{"compound": "PdNi", "space_group": "P-6m2", "system": "-0.75% biaxial strain in the (10-10) plane", "method": "LDA", "density of states within about 0.2 eV of the Fermi level [states/eV per atom]": 2.028, "mean Fermi velocity [10⁵ m/s]": 1.930, "spin polarisation near the Fermi level [%]": -80.97, "largest spin moment on one atom [μB]": 0.818}
{"compound": "WReS2Te2", "space_group": "P-6m2, no. 187", "system": "6 GPa", "method": "PBE", "density of states within about 0.2 eV of the Fermi level [states/eV per atom]": 0.367}
{"compound": "VHI", "space_group": "P6_3/mmc, no. 194", "system": "4 GPa", "method": "r2SCAN", "density of states within about 0.2 eV of the Fermi level [states/eV per atom]": 0.870, "spin polarisation near the Fermi level [%]": 100, "largest spin moment on one atom [μB]": 2.589}
{"compound": "Ga3N2Sb", "space_group": "P3m1, no. 156", "method": "r2SCAN+rVV10", "remark": "doubtful: the k-mesh, or the interpolation on it, may be too coarse", "density of states within about 0.2 eV of the Fermi level [states/eV per atom]": 0.172}
{"compound": "Pt2Ga", "space_group": "P-62m", "method": "WC", "density of states within about 0.2 eV of the Fermi level [states/eV per atom]": 0.481}
{"compound": "BaPt5", "space_group": "P6/mmm, no. 191", "system": "under biaxial strain of +1% in the (11-20) plane, other dimensions fixed", "method": "AM05", "density of states within about 0.2 eV of the Fermi level [states/eV per atom]": 0.653}
{"compound": "α-SnO", "space_group": "P4/nmm", "system": "+0.8% uniaxial strain along [001]", "method": "PBE+D3(BJ)", "density of states within about 0.2 eV of the Fermi level [states/eV per atom]": 0.033, "energy relative to the unstrained cell [meV/atom]": 0.005, "uniaxial stress, positive in tension [GPa]": 0.302}
{"compound": "Hf2AlC MAX phase", "method": "LDA", "density of states within about 0.2 eV of the Fermi level [states/eV per atom]": 0.300}
{"compound": "CdSnS2", "space_group": "P4mm", "method": "rev-vdW-DF2", "remark": "doubtful", "density of states within about 0.2 eV of the Fermi level [states/eV per atom]": 0.134}
{"compound": "PdGe (palladium monogermanide)", "space_group": "P2_13, no. 198", "method": "PBE", "density of states within about 0.2 eV of the Fermi level [states/eV per atom]": 0.322}
{"compound": "Hf2Si3C4Ge", "space_group": "R3m, no. 160", "system": "-1.5% equibiaxial strain in (0001)", "method": "PBE", "density of states within about 0.2 eV of the Fermi level [states/eV per atom]": 0.182}
{"compound": "ordered Si0.5Ge0.25Sn0.25", "space_group": "P-6m2, no. 187", "method": "PBE", "density of states within about 0.2 eV of the Fermi level [states/eV per atom]": 0.132}